DFT results

DFT (PBEsol) gives a (301)-oriented surface of tetragonal Ta2CoB2 in P4/mbm, no. 127 an E_surf of 3.5 J m⁻².

r2SCAN meta-GGA predicts that a (21-31)-oriented surface of hexagonal Zr3Co3GaSi2 in P-62m, no. 189 has an E_surf of 2.3 J m⁻².